Compound & Symmetry & Theory & Result \\
\hline
hexagonal CrMg$_6$N$_5$ & P6$_3$/mcm, hexagonal & r2SCAN shifted to the HSE06 gap & refractive index at long wavelengths 2.25; electronic permittivity 5.08; refractive index at 589 nm 2.44; birefringence at long wavelengths 0.077; birefringence at 589 nm 0.243; onset of direct absorption at 1 per μm 2.25 eV \\
Ca4Al6PoO12 & I-43m & r2SCAN shifted to the HSE06 gap + spin-orbit coupling & refractive index at long wavelengths 1.76; electronic permittivity 3.09; refractive index at 589 nm 1.82; Abbe number 16; onset of direct absorption at 1 per μm 3.20 eV; calculated onset above band gap 0.03 eV \\
monoclinic Cs$_4$O$_6$RbRe & C2/m, monoclinic & r2SCAN shifted to the HSE06 gap & refractive index at long wavelengths 1.98; electronic permittivity 3.90; refractive index at 589 nm 2.05; birefringence at long wavelengths 0.026; birefringence at 589 nm 0.031; Abbe number 16 \\
Cs5AgBr4 & I4/mmm & r2SCAN+rVV10 shifted to the HSE06 gap & refractive index at long wavelengths 1.80; electronic permittivity 3.26; refractive index at 589 nm 1.95; birefringence at long wavelengths 0.055; birefringence at 589 nm 0.107; onset of direct absorption at 1 per μm 1.93 eV \\